DFT results

* GeSi2C2Sn (Cm), (010) surface, 3.4 Å film: r²SCAN avg. NN distance rNN 1.922 Å, slab thickness between the outermost nuclei 3.676 Å, minimum atomic pair distance r_min 1.761 Å
* (100) AuScGe surface (P4/nmm), 9.5-Å-thick slab: GGA-PBE avg. NN distance rNN 2.724 Å, slab thickness between the outermost nuclei 7.463 Å, minimum atomic pair distance r_min 2.626 Å
* Sb, (11-20) surface slab, approximately 11 Å thick, with As on the outermost Sb sites: GGA-PBE avg. NN distance rNN 2.629 Å, thickness between the outermost atoms 7.934 Å, nearest-neighbor distance between a substituted site and the rest of the film 2.830 Å
* BiSbSeTe2 (R3m), atomically thin sheet, layer number N = 1: PBE+D3(BJ) avg. NN distance rNN 3.009 Å, thickness between the outermost atoms 7.188 Å, lattice parameter along the a axis 4.213 Å
* (10-10) Zr2TiN3 surface (P-3m1), 8.3-Å-thick slab: GGA-PBE avg. NN distance rNN 2.098 Å, slab thickness between the outermost nuclei 7.042 Å, minimum atomic pair distance r_min 1.932 Å
* (010) MoHfAs4 surface (Cm), 6.7-Å-thick slab: GGA-PBEsol avg. NN distance rNN 2.539 Å, slab thickness between the outermost nuclei 5.284 Å, minimum atomic pair distance r_min 2.449 Å
* (11-20) α-Ti surface (P63/mmc), 5.9-Å-thick slab: GGA-PBE avg. NN distance rNN 2.733 Å, slab thickness between the outermost nuclei 4.157 Å, minimum atomic pair distance r_min 2.733 Å
* (110) Heusler SnMnNi2 surface (Fm-3m), 4.3-Å-thick slab: GGA-PBE avg. NN distance rNN 2.515 Å, slab thickness between the outermost nuclei 2.651 Å, minimum atomic pair distance r_min 2.470 Å
* (010) MnP-type NiGe surface, 5.1-Å-thick slab: GGA-PBEsol avg. NN distance rNN 2.305 Å, slab thickness between the outermost nuclei 3.313 Å, minimum atomic pair distance r_min 2.301 Å
* (11-20) CdGeN2 surface (P3m1), 9.9-Å-thick slab: GGA-PBEsol avg. NN distance rNN 1.910 Å, slab thickness between the outermost nuclei 9.014 Å, minimum atomic pair distance r_min 1.744 Å
* HfCoNiSi2 (I-4m2), (100) surface, 5.5 Å film: GGA-PBEsol avg. NN distance rNN 2.310 Å, slab thickness between the outermost nuclei 4.149 Å, minimum atomic pair distance r_min 2.161 Å
* hcp Ru (P63/mmc), (11-20) surface, 5.4 Å film: GGA-PBE avg. NN distance rNN 2.543 Å, slab thickness between the outermost nuclei 3.816 Å, minimum atomic pair distance r_min 2.523 Å